crystal; theory; remark; result
CH3N adspecies on the Si termination of TaSi2(10-12); r2SCAN+rVV10//rev-vdW-DF2; the same calculation in rev-vdW-DF2 missed its lab check; formation energy (against CH4(g), NH3(g) and H2(g)) -0.11 eV
dissociation of [Zn(OH)3(H2O)]⁻ into [Zn(OH)4]²⁻ and H⁺ in water; ωB97M-V/SMD//B3LYP-D4 with no outer waters and a literature proton hydration energy; "this method missed its lab check; the method's mean absolute error on like measurements is 4.1 log units"; "pKa at 25 °C 15.2; standard Gibbs energy of reaction at 25 °C 86.8 kJ/mol"
CCH2CHCCCH2CHC adsorbed on Ir(111); RPBE//rev-vdW-DF2; the same calculation in rev-vdW-DF2 missed its lab check; formation energy (against CH4(g) and H2(g)) 9.83 eV
gas-phase reaction WF4Cl2 → WF3Cl2 + F; ωB97M-V//PBE0-D3(BJ); -; "bond dissociation enthalpy at 298 K 409.3 kJ/mol; Gibbs energy of reaction at 298 K and 1 bar 360 kJ/mol; Gibbs energy of reaction at 500 K and 1 bar 326 kJ/mol; Gibbs energy of reaction at 700 K and 1 bar 292 kJ/mol"